Simulation summary

gas-phase reaction RhCp(CO)(thf) → RhCp(thf) + CO, thf: tetrahydrofuran by a collision-limit estimate on CCSD(T)//PBE0-D3(BJ) (remark: not checked against measurements) → log₁₀ of the upper-bound high-pressure-limit rate coefficient in s⁻¹ at 200 °C -4.9, log₁₀ of the upper-bound high-pressure-limit rate coefficient in s⁻¹ at 300 °C -0.8, log₁₀ of the upper-bound high-pressure-limit rate coefficient in s⁻¹ at 400 °C 2.1
gas-phase reaction ZrMe(NMe2)3 → ZrMe(NMe2)2 + NMe2 by a collision-limit estimate on ωB97M(2)//PBE0-D3(BJ) (remark: not checked against measurements) → log₁₀ of the upper-bound high-pressure-limit rate coefficient in s⁻¹ at 200 °C -22.1, log₁₀ of the upper-bound high-pressure-limit rate coefficient in s⁻¹ at 300 °C -14.7, log₁₀ of the upper-bound high-pressure-limit rate coefficient in s⁻¹ at 400 °C -9.5
gas-phase reaction Si(CH2tBu)Cl3 → SiCl3 + CH2tBu by a collision-limit estimate on PBE0-D3(BJ) (remark: not checked against measurements) → log₁₀ of the upper-bound high-pressure-limit rate coefficient in s⁻¹ at 200 °C -19.5, log₁₀ of the upper-bound high-pressure-limit rate coefficient in s⁻¹ at 300 °C -12.5, log₁₀ of the upper-bound high-pressure-limit rate coefficient in s⁻¹ at 400 °C -7.6
gas-phase reaction AlMe2(CH2Ph) → AlMe2 + CH2Ph by a collision-limit estimate on PBE0-D3(BJ) (remark: not checked against measurements) → log₁₀ of the upper-bound high-pressure-limit rate coefficient in s⁻¹ at 200 °C -12.0, log₁₀ of the upper-bound high-pressure-limit rate coefficient in s⁻¹ at 300 °C -6.5, log₁₀ of the upper-bound high-pressure-limit rate coefficient in s⁻¹ at 400 °C -2.7
gas-phase reaction CoCp(CO)(PEt3) → CoCp(CO) + PEt3 by a collision-limit estimate on ωB97M(2)//PBE0-D3(BJ) (remark: not checked against measurements; far from the other functionals) → log₁₀ of the upper-bound high-pressure-limit rate coefficient in s⁻¹ at 200 °C -14.8, log₁₀ of the upper-bound high-pressure-limit rate coefficient in s⁻¹ at 300 °C -8.6, log₁₀ of the upper-bound high-pressure-limit rate coefficient in s⁻¹ at 400 °C -4.3
gas-phase reaction Ni(CO)3(PMe3) → Ni(CO)2(PMe3) + CO by a collision-limit estimate on CCSD(T)//PBE0-D3(BJ) (remark: not checked against measurements; the program warned about an electronic state) → log₁₀ of the upper-bound high-pressure-limit rate coefficient in s⁻¹ at 200 °C 3.8, log₁₀ of the upper-bound high-pressure-limit rate coefficient in s⁻¹ at 300 °C 6.4, log₁₀ of the upper-bound high-pressure-limit rate coefficient in s⁻¹ at 400 °C 8.3
gas-phase reaction AlEt3(NCMe) → AlEt3 + MeCN, NCMe: acetonitrile by a collision-limit estimate on ωB97M-V//PBE0-D3(BJ) (remark: not checked against measurements) → log₁₀ of the upper-bound high-pressure-limit rate coefficient in s⁻¹ at 200 °C 9.4, log₁₀ of the upper-bound high-pressure-limit rate coefficient in s⁻¹ at 300 °C 10.8, log₁₀ of the upper-bound high-pressure-limit rate coefficient in s⁻¹ at 400 °C 11.8
gas-phase reaction As(NEt2)3 → As(NEt2)2 + NEt2 by a collision-limit estimate on PBE0-D3(BJ) (remark: not checked against measurements) → log₁₀ of the upper-bound high-pressure-limit rate coefficient in s⁻¹ at 200 °C -2.6, log₁₀ of the upper-bound high-pressure-limit rate coefficient in s⁻¹ at 300 °C 1.5, log₁₀ of the upper-bound high-pressure-limit rate coefficient in s⁻¹ at 400 °C 4.4